compound & space group & case & method & remark & result \\
\hline
Mg$_{2}$Zn$_{3}$S$_{4}$Se(100) surface & I$\bar{4}$m2, No. 119 & 5.8 Å thick layer & hybrid DFT (HSE06) & - & computed smallest direct gap 3.244 eV \\
Ag$_{2}$CdGeSeTe$_{3}$(010) surface & Cm, No. 8 & 8.8 Å thick layer & PBEsol+D3 & - & computed smallest direct gap 0.668 eV \\
Sn$_{2}$GeS$_{2}$Se$_{4}$ & C2/m, No. 12 & nanosheet, 1 monolayer & HISS & - & computed smallest direct gap 1.415 eV \\
Al$_{2}$S$_{2}$Se & C2/m, No. 12 & nanosheet, 4 layers thick & DFT (LDA) & - & computed smallest direct gap 2.191 eV \\
CdSnZnO$_{3}$(010) surface & P2$_{1}$/m, No. 11 & 4.4 Å thick layer & HISS & doubtful & computed smallest direct gap 3.314 eV \\
Li2BaSrSb2 & P-3m1 & (11-20) surface, 4.8 Å film & hybrid DFT (HSE06) & - & computed smallest direct gap 1.270 eV \\
Mo$_{3}$S$_{2}$Se$_{4}$ & Cm, No. 8 & - & HISS & - & computed smallest direct gap 2.004 eV; hole mass (harmonic mean over directions) 0.741 m_e \\
MgCu2SiS2Se2 & Fmm2 & (110) surface, 11.0 Å film & N12-SX & - & computed smallest direct gap 2.266 eV \\